Computed values

formula	symmetry	functional	remark	lowest zone-centre optic mode frequency (negative when imaginary) [cm-1]
C3 Mo1 Nb1 Ta2	No. 160	SevenNet-l3i5 (machine-learned potential)	-	69.02
F4 Ni1 Zn1	No. 82	DFT (PBEsol)	doubtful	-1103